DFT results

- the gas-phase ion-pair formation e⁻ + Ni(NMe2) → Ni⁺ + NMe2⁻ + e⁻: B2GP-PLYP-D3(BJ)//ωB97X-D3(BJ) (remark: not checked against measurements; the double hybrid and the other functionals disagree; spin-contaminated; an electronic state is unsure) 0 K thermochemical threshold energy 8.51 eV
- KGa [Pnma], r2SCAN structure, axes b < c < a: r²SCAN + spin-orbit coupling mean Fermi velocity vF 5.21 ×10⁵ m/s
- silicon vacancy on the silicon-terminated (110) face of YSi in the CrB structure, ideal cut, lowest-energy termination: RPBE (remark: the same calculation in r2SCAN missed its lab check on pure metals' adatoms; a lower path may exist; uses lower magnetic states in which it wasn't relaxed; this ideal face wouldn't be stable in equilibrium) migration barrier across [001] 2.54 eV, activation energy Q for diffusion transverse to [001], formation plus migration, at exact stoichiometry and 300 °C 2.85 eV
- pseudomorphic Al on Pt(110): r²SCAN+rVV10 (remark: this method missed its lab check on wetting; the program warned about an electronic state; the slab's magnetism may be an artefact; includes a change of the substrate itself) wetting energy per atom for monolayer 1 (relative to unstrained bulk metal, negative if wetting is favorable) -2.61 eV, film growth energy per atom for monolayer 2, referenced to the relaxed bulk metal 0.09 eV, energy per unit area to cover the bare substrate with one monolayer taken from the bulk metal -3.84 J/m^2, average energy per atom to desorb the whole first monolayer as free atoms 6.35 eV, energy per film atom to move the first monolayer from on top of the substrate to just below its top layer 0.14 eV